First-principles data

non-crystalline InGaZnO4, O atom (bonded to 2 In and 1 Ga; 3.55 Å from the defect) at an O vacancy holding one H (charge -1; as H on metal; the missing O was bonded to 2 In and 2 Zn; nearest metals In at 2.0 Å, Zn at 2.0 Å, In at 2.5 Å, Zn at 2.8 Å and Ga at 3.6 Å)
functional: HSE06 on r²SCAN geometries
remark: such values missed their lab check; a learned potential made the glass; it may ionize in a larger cell; metals trap two of the electrons, and in HSE06 such forms are almost never as stable as charge +1
quadrupole coupling C_Q of ¹⁷O: 4.32 MHz

amorphous InGaO_x (In/Ga = 1/1), O atom (bonded to 1 In and 2 Ga; 2.72 Å from the defect) at interstitial H (charge +1; as a hydroxyl; nearest metals Ga at 2.4 Å, In at 2.7 Å, Ga at 3.0 Å, Ga at 3.0 Å and In at 3.1 Å)
functional: HSE06 on r²SCAN geometries
remark: such values missed their lab check; a learned potential made the glass
quadrupole coupling C_Q of ¹⁷O: 5.94 MHz

amorphous In-Ga-Zn oxide (In:Ga:Zn = 1:3:2), O atom (bonded to 1 In, 1 Ga and 2 Zn at 1.89 to 2.15 Å), defect-free, quenched sample 1
functional: HSE06 on r²SCAN geometries
remark: such values missed their lab check; a learned potential made the glass
quadrupole coupling C_Q of ¹⁷O: 2.30 MHz

amorphous mixed oxide of indium, gallium and zinc in the atomic proportions 2:1:1, O atom (bonded to 2 In, 1 Ga and 1 Zn; 3.51 Å from the defect) at an O vacancy (charge 0; the missing O was bonded to 3 In and 1 Zn; nearest metals Zn at 1.7 Å, In at 1.8 Å, In at 2.2 Å, In at 2.6 Å and Zn at 3.5 Å)
functional: LAK on r²SCAN geometries
remark: such values missed their lab check; a learned potential made the glass
quadrupole coupling C_Q of ¹⁷O: 2.18 MHz

amorphous In-Ga-Zn oxide (In:Ga:Zn = 1:4:1), O atom (bonded to 3 Ga; 2.23 Å from the defect) at an O vacancy holding one H (charge -1; as H on metal; the missing O was bonded to 3 Ga; nearest metals Ga at 1.5 Å, Ga at 1.6 Å, Ga at 2.1 Å, Ga at 2.7 Å and Ga at 3.4 Å)
functional: r2SCAN
remark: such values missed their lab check; a learned potential made the glass; metals trap two of the electrons, and in HSE06 such forms are almost never as stable as charge +1
quadrupole coupling C_Q of ¹⁷O: 5.19 MHz
field-gradient asymmetry η: 0.70